Within HSE06 on r2SCAN geometries, an H atom (neighbours Ga at 1.57 Å (which has 3 O), Zn at 1.96 Å (3 O); nearest O at 2.47 and 2.67 Å; H at 2.12 Å) at an O vacancy holding two H (charge +1; as two H on metals; the missing O was bonded to 2 Ga and 2 Zn; nearest metals Ga at 2.0 Å, Zn at 2.0 Å, Zn at 2.3 Å, Ga at 2.4 Å and Ga at 3.3 Å) in Ga-Zn-O in the amorphous phase (Ga:Zn at. ratio 5:1) (remark: a learned potential made the glass; this form is never the stable one in HSE06) is found to have an isotropic ¹H hyperfine coupling of 67.9 MHz, a principal ¹H hyperfine value (smallest in size) of 62.2 MHz, a principal ¹H hyperfine value (middle in size) of 64.0 MHz and a principal ¹H hyperfine value (largest in size) of 77.5 MHz.
Within GGA-PBEsol, the band of the antisymmetric Ge-H stretch of GeH2 bonded to Ge (one mode per cell) at the reacting site after the step Ge2H6(g) → Ge2H5* + H* (at neighbouring atoms of two dimers in one row (bare Si and bare Si)) on bare Si(001) slab with the (2×1) reconstruction (2.4 nm² cell) (remark: not checked against measurements; the product may have lower forms; rough, from few k-points) is found to have an infrared intensity (per cell, summed over both in-plane directions) of 150 km/mol.